Simulation summary

According to r2SCAN meta-GGA, Lu2Ni2Al [#71] (remark: not checked against measurements) has a PDOS_Lu-s(EF)/ΣPDOS(EF) of 3 %, a Lu-p fraction of the projected DOS at the Fermi energy of 2 %, a Lu d contribution to the projected density of states at the Fermi level of 37 %, a PDOS_Ni-s(EF)/ΣPDOS(EF) of 2 %, a Ni-p fraction of the projected DOS at the Fermi energy of 3 % and a Ni d contribution to the projected density of states at the Fermi level of 31 %.